Computed values

Pb4MgTeSe4 (I4/m) by r²SCAN+rVV10 → formation enthalpy -0.74 eV atom⁻¹
CuBO2 (I-42d) by hybrid DFT (HSE06) → formation enthalpy -1.59 eV atom⁻¹
KYSnS4 (P2_1) by HSEsol → formation enthalpy -1.36 eV atom⁻¹
BeHfSiO5 (P1) by DFT (r2SCAN) → formation enthalpy -3.12 eV atom⁻¹